Computed values

PBE predicts that NiAg (space group P6₃/mmc, hexagonal) has a mean Fermi velocity of 3.066 10⁵ m/s and a largest spin moment on one atom of 0.319 μB.
GW (G0W0@PBEsol) predicts that beta-LiAlH₄ has a calculated smallest direct gap of 5.476 eV.
PBE gives SrC₂ (space group I4/mmm, tetragonal) (lattice parameters set to CaC₂ values) a mean distance to the nearest neighbour of 1.692 Å and a mean distance from the Sr site to its 10 nearest neighbours of 2.774 Å.
PBEsol gives Zr₄CN₃ (space group Cmmm, orthorhombic) (biaxially strained by -0.75% in the (001) plane) a density of states within about 0.2 eV of the Fermi level of 0.287 states/eV per atom.